PBE+D4 run on Ag3Li (I4/mmm, No. 139), (100)-oriented surface, 5.9 Å film finished: work function = 4.00 eV
DFT (PBE) run on AgCa2Ga (Amm2, No. 38), (010)-oriented surface, 4.1 Å film finished: work function = 1.64 eV
DFT (PBE) run on Ge2MoSi2W (C2/m, No. 12), (100)-oriented surface, 4.0 Å film finished: work function = 4.46 eV
DFT (r2SCAN) run on AgLi, (110) film, about 13 Å thick, with Ti for the outermost Li (remark: doubtful) finished: work function = 4.37 eV
RPBE run on TaP (P-6m2), (11-20) surface, 16.4 Å film finished: work function = 4.01 eV
DFT (PBEsol) run on CdMgO4Zn2 (Amm2, No. 38), (010)-oriented surface, 11.8 Å film finished: work function = 5.53 eV
DFT (LDA) run on CoReSi2 (P2_1, No. 4), (001)-oriented surface, 14.0 Å film finished: work function = 4.51 eV
DFT (r2SCAN) run on L10 CoNi (P4/mmm, No. 123), (110)-oriented surface, 10.3 Å film finished: work function = 4.66 eV